DFT results

r2SCAN meta-GGA run on Ti4SiPN2 in P-6m2 finished: enthalpy of formation = -1.4 eV/atom
r2SCAN meta-GGA run on Sc3MgCu4 in R-3m finished: enthalpy of formation = -0.2 eV/atom